Simulation summary

With ωB97X-D3(BJ), we obtain for gaseous Ga(SMe)3 (name: tris(methanethiolato)gallium) a centre-to-ligand Ga–S distance of 2.178 Å and a sulfur–gallium–sulfur angle of 120 degrees.
With ωB97X-D3(BJ), we obtain for gaseous GaS (name: gallium monosulfide) a Ga-S internuclear distance of 2.066 Å.